DFT results

| Compound | Symmetry | Case | Method | Remark | Result |
|---|---|---|---|---|---|
| orthorhombic Bi2S2Te | Pnma | - | r²SCAN+D4 | - | formation energy -0.35 eV per atom |
| Th5Au2Bi | I4/mcm | - | r²SCAN+rVV10 | - | formation energy -0.46 eV per atom |
| orthorhombic cesium tantalum telluride Cs3TaTe4 | Pnma | neutral missing Te atom (VTe) | r²SCAN+rVV10 | - | change of the net moment by a vacancy 0.00 μB |
| cubic Zr-Pt-Ga compound Zr6Pt7Ga16 | Fm-3m | He at an interstitial site (He_i) | DFT (r2SCAN) | in a cell of 29 atoms | binding energy of one added He atom -1.72 eV; volume that one added He atom takes up 5.9 Å³ |